DFT results

| Crystal | Symmetry | Method | Remark | Energy relative to the Pmm2 structure [meV/atom] |
|---|---|---|---|---|
| tetragonal ordered SrZr0.5Ti0.5O3 | I4/m | PBE | - | -19.39 |
| tetragonal ordered PbS0.25Se0.75 | P4/mmm | GFN1-xTB (tight binding) | - | 8.25 |
| rock-salt SiC | Fm-3m | non-SCC DFTB (tight binding) | doubtful: it includes the strain energy of another functional's geometry | 958.1 |
| tetragonal ordered FeS0.25Te0.75 | P4mm | PW91 | doubtful: it includes the strain energy of another functional's geometry | -7.07 |